compound  system  theory  remark  result
Ti substituting for Si at the coincidence interface of Si-terminated CoSi2(111) with Ru(0001)  substituting on the most compressed Si site, one solute atom per 0.86 nm², matched at 7:13 surface cells, rotated by 5.2°, Ru strained by 2% and 2%  r²SCAN  not checked against measurements; an idealized interface, with no sites tried inside the Ru  segregation energy from substitutional solution in the CoSi$_2$ bulk (negative when the solute is bound) 0.64 eV
S substituting for Co at the coincidence interface of Si-terminated CoSi2(111) with N-terminated WC-type TaN(0001)  one solute atom per 0.86 nm², matched at 7:12 surface cells, rotated by 10.9°, TaN strained by -2.2% and -2.2%  RPBE  not checked against measurements; an idealized interface, with no sites tried inside the TaN; a lower structure may exist; the clean interface may be only metastable  segregation energy at the most stable site, relative to a substitutional site in bulk CoSi$_2$ (negative = favorable segregation) -0.90 eV
Ti substituting for Si at the coincidence interface of Si-terminated CoSi2(111) with two sheets of graphene  one solute atom per 1.10 nm², matched at 3:7 surface cells, rotated by 10.9°, graphene strained by 0.1% and 0.1%  r2SCAN+rVV10  not checked against measurements; an idealized interface, with no sites tried inside the graphene  segregation energy at the most stable site, relative to a substitutional site in bulk CoSi$_2$ (negative = favorable segregation) -0.21 eV
P substituting for Co at the Σ3 (112)[1-10] symmetric tilt grain boundary in fluorite CoSi2  substituting for Co 1.2 Å from the boundary plane, one solute atom per 1.04 nm²  r²SCAN  not checked against measurements  segregation energy from substitutional solution in the CoSi$_2$ bulk (negative when the solute is bound) 0.04 eV